{"formula": "trigonal K1.5Na0.5SeO4", "xc": "DFT (LDA)", "remark": "doubtful", "hole mass (harmonic mean over directions) [m_e]": 4.150}
{"formula": "rhombohedral Ba2LaTaO6", "sg": "R-3", "case": "-2.25% uniaxial strain along [0001], other dimensions held", "xc": "DFT (PBE)", "remark": "doubtful", "hole mass (harmonic mean over directions) [m_e]": 1.886}